DFT results

* amorphous InGaZnO₄ generated with a cooling rate of 270 K/ps, In atom (with a share of the trapped electrons; neighbours O at 2.09, 2.23, 2.31 and 2.59 Å; nearest metal Zn at 2.50 Å; 4.33 Å from the defect) at interstitial H (charge -1; as a hydroxyl; nearest metals Ga at 2.5 Å, Zn at 2.6 Å, Ga at 2.6 Å, In at 2.8 Å and Ga at 3.0 Å): r2SCAN (remark: not checked against measurements; a learned potential made the glass; metals trap two of the electrons, and in HSE06 such forms are almost never as stable as charge +1; includes a lasting rearrangement of the glass; without the cell's charged background, about 0.2 eV higher per unit of positive charge; with the core hole its sign may differ) initial-state ΔBE(In 1s) vs. the In mean in the defect-free film 0.14 eV, ΔE_B(In 1s, initial state) with respect to the same site in the defect-free cell -0.29 eV
* non-crystalline In₂O₃, In atom (bonded to 5 O; 3.22 Å from the defect) at interstitial H (charge -1; as a hydroxyl; nearest metals In at 2.6 Å, In at 2.7 Å, In at 3.0 Å, In at 3.1 Å and In at 3.2 Å): r2SCAN (remark: not checked against measurements; a learned potential made the glass; it may ionize in a larger cell; metals trap two of the electrons, and in HSE06 such forms are almost never as stable as charge +1; includes a lasting rearrangement of the glass; without the cell's charged background, about 0.2 eV higher per unit of positive charge; with the core hole its sign may differ) initial-state ΔBE(In 1s) vs. the In mean in the defect-free film -0.28 eV, ΔE_B(In 1s, initial state) with respect to the same site in the defect-free cell -0.34 eV
* amorphous 1:2:1 indium-gallium-zinc oxide, In atom (bonded to 6 O; 4.00 Å from the defect) at interstitial H (charge -1; as a hydroxyl; nearest metals Ga at 2.5 Å, Ga at 2.6 Å, Ga at 2.9 Å, Ga at 3.0 Å and Zn at 3.2 Å): r2SCAN (remark: not checked against measurements; a learned potential made the glass; metals trap two of the electrons, and in HSE06 such forms are almost never as stable as charge +1; without the cell's charged background, about 0.2 eV higher per unit of positive charge; with the core hole its sign may differ) initial-state ΔBE(In 1s) vs. the In mean in the defect-free film -0.52 eV, ΔE_B(In 1s, initial state) with respect to the same site in the defect-free cell 0.10 eV
* amorphous InGaO_x (In/Ga = 3/1), In atom (bonded to 5 O; 3.28 Å from the defect) at an O vacancy (charge 0; the missing O was bonded to 3 In and 1 Ga; nearest metals Ga at 1.5 Å, In at 1.8 Å, In at 2.4 Å, In at 3.3 Å and Ga at 3.3 Å): r2SCAN (remark: not checked against measurements; a learned potential made the glass; with the core hole its sign may differ) initial-state ΔBE(In 1s) vs. the In mean in the defect-free film 0.34 eV, ΔE_B(In 1s, initial state) with respect to the same site in the defect-free cell -0.13 eV
* amorphous 2:1:1 indium-gallium-zinc oxide, In atom (with a share of the trapped electrons; neighbours O at 2.21, 2.23, 2.28 and 2.49 Å; nearest metal Zn at 2.86 Å; 4.08 Å from the defect) at interstitial H (charge -1; as a hydroxyl; nearest metals Ga at 2.3 Å, Ga at 2.4 Å, Zn at 2.6 Å, Zn at 2.6 Å and Zn at 2.6 Å): r2SCAN (remark: not checked against measurements; a learned potential made the glass; it may ionize in a larger cell; metals trap two of the electrons, and in HSE06 such forms are almost never as stable as charge +1; without the cell's charged background, about 0.2 eV higher per unit of positive charge; with the core hole its sign may differ) initial-state ΔBE(In 1s) vs. the In mean in the defect-free film 0.25 eV, ΔE_B(In 1s, initial state) with respect to the same site in the defect-free cell 0.05 eV
* amorphous 3:1:1 indium-gallium-zinc oxide, In atom (bonded to 5 O; 3.75 Å from the defect) at an O vacancy (charge +2; the missing O was bonded to 1 In and 3 Zn; nearest metals Zn at 2.2 Å, Zn at 2.6 Å, In at 2.7 Å, Zn at 2.7 Å and Zn at 3.3 Å): r2SCAN (remark: not checked against measurements; a learned potential made the glass; without the cell's charged background, about 0.2 eV higher per unit of positive charge; with the core hole its sign may differ) initial-state ΔBE(In 1s) vs. the In mean in the defect-free film 0.06 eV, ΔE_B(In 1s, initial state) with respect to the same site in the defect-free cell -0.11 eV
* amorphous 3:1:2 indium-gallium-zinc oxide, In atom (bonded to 6 O; to 5 O without the defect; 3.88 Å from the defect) at interstitial H (charge -1; as H on metal; nearest metals In at 1.8 Å, In at 2.0 Å, In at 2.8 Å, In at 3.0 Å and In at 3.4 Å): r2SCAN (remark: not checked against measurements; a learned potential made the glass; usually not the lowest form at this charge; includes a lasting rearrangement of the glass; without the cell's charged background, about 0.2 eV higher per unit of positive charge; with the core hole its sign may differ) initial-state ΔBE(In 1s) vs. the In mean in the defect-free film -0.18 eV, ΔE_B(In 1s, initial state) with respect to the same site in the defect-free cell -0.22 eV
* amorphous InZnO_x (In/Zn = 1/1), In atom (bonded to 5 O; 2.59 Å from the defect) at interstitial H (charge -1; as a hydroxyl; nearest metals In at 2.6 Å, In at 2.6 Å, Zn at 2.7 Å, In at 2.7 Å and In at 2.9 Å): r2SCAN (remark: not checked against measurements; a learned potential made the glass; it may ionize in a larger cell; metals trap two of the electrons, and in HSE06 such forms are almost never as stable as charge +1; without the cell's charged background, about 0.2 eV higher per unit of positive charge; with the core hole its sign may differ) initial-state ΔBE(In 1s) vs. the In mean in the defect-free film 0.30 eV, ΔE_B(In 1s, initial state) with respect to the same site in the defect-free cell -0.17 eV
* amorphous In-Ga-Zn oxide (In:Ga:Zn = 4:1:1), In atom (bonded to 5 O; 3.76 Å from the defect) at interstitial H (charge -1; as a hydroxyl; nearest metals In at 2.3 Å, Zn at 2.4 Å, In at 2.5 Å, Zn at 2.5 Å and In at 2.7 Å): r2SCAN (remark: not checked against measurements; a learned potential made the glass; it may ionize in a larger cell; metals trap two of the electrons, and in HSE06 such forms are almost never as stable as charge +1; without the cell's charged background, about 0.2 eV higher per unit of positive charge; with the core hole its sign may differ) initial-state ΔBE(In 1s) vs. the In mean in the defect-free film 0.07 eV, ΔE_B(In 1s, initial state) with respect to the same site in the defect-free cell 0.15 eV
* amorphous 10:1:1 indium-gallium-zinc oxide, In atom (neighbours O at 2.00, 2.10, 2.12 and 2.21 Å; H at 1.96 Å; nearest metal In at 3.05 Å; 1.96 Å from the defect) at an O vacancy holding one H (charge +1; as H on metal; the missing O was bonded to 4 In; nearest metals In at 2.2 Å, In at 2.2 Å, In at 2.3 Å, In at 2.3 Å and In at 3.4 Å): r2SCAN (remark: not checked against measurements; a learned potential made the glass; without the cell's charged background, about 0.2 eV higher per unit of positive charge; with the core hole its sign may differ) initial-state ΔBE(In 1s) vs. the In mean in the defect-free film 0.34 eV, ΔE_B(In 1s, initial state) with respect to the same site in the defect-free cell 0.38 eV
* amorphous 5:1:6 indium-gallium-zinc oxide, In atom (bonded to 4 O and 1 H; to 4 O without the defect; 2.03 Å from the defect) at an O vacancy holding one H (charge -1; as H on metal; the missing O was bonded to 2 In and 2 Zn; nearest metals Zn at 1.9 Å, In at 2.1 Å, In at 2.1 Å, Zn at 2.5 Å and In at 3.2 Å): r2SCAN (remark: not checked against measurements; a learned potential made the glass; it may ionize in a larger cell; metals trap two of the electrons, and in HSE06 such forms are almost never as stable as charge +1; without the cell's charged background, about 0.2 eV higher per unit of positive charge; with the core hole its sign may differ) initial-state ΔBE(In 1s) vs. the In mean in the defect-free film 0.62 eV, ΔE_B(In 1s, initial state) with respect to the same site in the defect-free cell 0.39 eV
* amorphous In-Ga oxide (In:Ga = 1:1), In atom (bonded to 5 O; 2.83 Å from the defect) at interstitial H (charge +1; as a hydroxyl; nearest metals In at 2.6 Å, In at 2.7 Å, Ga at 2.8 Å, In at 2.8 Å and Ga at 2.9 Å): r2SCAN (remark: not checked against measurements; a learned potential made the glass; without the cell's charged background, about 0.2 eV higher per unit of positive charge; with the core hole its sign may differ) initial-state ΔBE(In 1s) vs. the In mean in the defect-free film -0.14 eV, ΔE_B(In 1s, initial state) with respect to the same site in the defect-free cell 0.20 eV